First-principles data

* Ga2GeO5 (P-1, no. 2): HSE a-axis lattice thermal conductivity at 300 K (BTE, HSE06) 9.29 W m-1 K-1, κ_lat along the b axis at 300 K from the phonon Boltzmann equation in HSE06 7.64 W m-1 K-1, HSE06 κph(300 K) along the crystallographic c axis from the Peierls–Boltzmann equation 9.35 W m-1 K-1, HSE06 BTE mean free path Λ50 at 50% thermal conductivity accumulation at 300 K 86.4 nm, average isotopically pure lattice thermal conductivity at 300 K (BTE, HSE06) 8.70 W m-1 K-1, Γ_4ph/Γ_total of heat-carrying modes (300 K, BTE, HSE06) 4.3 %